Simulation summary

formula & space group & system & theory & remark & result \\
\hline
polar orthorhombic ZrO$_2$ & - & $\mathrm{Sn_{Zr}}$ & r2SCAN & this charge state isn't settled & d$_{NN}$(Sn–O) at q = +2 1.98 Å; magnitude of the Sn displacement from its lattice site for defect charge +2 0.32 Å; d$_{NN}$(Sn–O) at q = +1 2.06 Å; magnitude of the Sn displacement from its lattice site for defect charge +1 0.14 Å \\
ferroelectric LiTaO$_3$ & - & $\mathrm{Sn_{Ta}}$ & DD-RSH-CAM & - & d$_{NN}$(Sn–O) at q = +3 1.91 Å; magnitude of the Sn displacement from its lattice site for defect charge +3 0.31 Å; d$_{NN}$(Sn–O) at q = 0 1.99 Å; magnitude of the Sn displacement from its lattice site for defect charge 0 0.17 Å; d$_{NN}$(Sn–O) at q = -1 2.00 Å; magnitude of the Sn displacement from its lattice site for defect charge -1 0.05 Å \\
zircon-type HfSiO$_4$ & - & $\mathrm{Sn_{Hf}}$ & DD-RSH-CAM & this charge state isn't settled & d$_{NN}$(Sn–O) at q = -2 2.30 Å; magnitude of the Sn displacement from its lattice site for defect charge -2 0.00 Å \\
rhombohedral Pb$_2$ZrTiO$_6$ & R3m & $\mathrm{Sn_{Pb}}$, lattice site of multiplicity 3 and Wyckoff letter a, bonded to 9 O, bond lengths averaging 2.77 Å & HSE06 & - & d$_{NN}$(Sn–O) at q = +2 2.03 Å; magnitude of the Sn displacement from its lattice site for defect charge +2 0.53 Å; d$_{NN}$(Sn–O) at q = 0 2.20 Å; magnitude of the Sn displacement from its lattice site for defect charge 0 0.23 Å \\
rhombohedral ZnInGaO$_4$ & R3m & $\mathrm{Sn_{Ga}}$ & DD-RSH-CAM & - & d$_{NN}$(Sn–O) at q = +1 1.97 Å; magnitude of the Sn displacement from its lattice site for defect charge +1 0.01 Å \\
tetragonal PbTiO$_3$ & P4mm & $\mathrm{Sn_{Pb}}$ & DD-RSH-CAM & - & d$_{NN}$(Sn–O) at q = +2 2.14 Å; magnitude of the Sn displacement from its lattice site for defect charge +2 0.25 Å; d$_{NN}$(Sn–O) at q = 0 2.27 Å; magnitude of the Sn displacement from its lattice site for defect charge 0 0.21 Å \\
cubic SrTiO$_3$ & Pm$\bar{3}$m & $\mathrm{Sn_{Sr}}$ & r2SCAN & - & d$_{NN}$(Sn–O) at q = +2 2.14 Å; magnitude of the Sn displacement from its lattice site for defect charge +2 0.58 Å; d$_{NN}$(Sn–O) at q = 0 2.30 Å; magnitude of the Sn displacement from its lattice site for defect charge 0 0.37 Å \\
corundum-type Ga$_2$O$_3$ & - & $\mathrm{Sn_{Ga}}$ & DD-RSH-CAM & - & d$_{NN}$(Sn–O) at q = +1 1.99 Å; magnitude of the Sn displacement from its lattice site for defect charge +1 0.02 Å \\
tetragonal BaTiO3 & P4mm & Sn on Ba's site & r2SCAN & the perfect host is probably unstable at 0 K & d$_{NN}$(Sn–O) at q = +2 2.07 Å; magnitude of the Sn displacement from its lattice site for defect charge +2 0.88 Å; d$_{NN}$(Sn–O) at q = +1 2.13 Å; magnitude of the Sn displacement from its lattice site for defect charge +1 0.78 Å \\
rutile GeO$_2$ & P4$_2$/mnm & $\mathrm{Sn_{Ge}}$ & HSE06 & - & d$_{NN}$(Sn–O) at q = 0 2.01 Å; magnitude of the Sn displacement from its lattice site for defect charge 0 0.00 Å \\